PBE gives Mg2Sr Laves phase a density of 2.405 g/cm³, a mean distance to the nearest neighbour of 3.368 Å, a lattice constant a of 6.482 Å, a lattice constant c of 10.34 Å and a mean distance from Sr to its 16 nearest neighbours of 3.813 Å. In the lab, Mg2Sr (P63/mmc) shows a = 6.439, c = 10.494 Å (MgZn2 type (C14)). PBEsol gives ordered HfGe0.5Si1.5N4 (Pm) a density of 5.906 g/cm³, a mean distance to the nearest neighbour of 1.801 Å, a lattice constant a of 7.864 Å, a lattice constant b of 3.094 Å, a lattice constant c of 7.948 Å and a β of the conventional cell of 114.5 °.